Y2CoMnO6 [R-3, #148] | DFT (PBEsol) | incompressibility 209 GPa
ordered Cd0.25Hg0.5Zn0.25Te [R3m, #160] | MACE-MPA-0 (machine-learned potential) | incompressibility 36 GPa